{"formula": "H2NiC2N4", "sg": "Pnnm, #58", "case": "Bi_Ni, 1 in 4", "xc": "DD-RSH-CAM", "remark": "doubtful", "theoretical widest gap near the Fermi level [eV]": 2.491}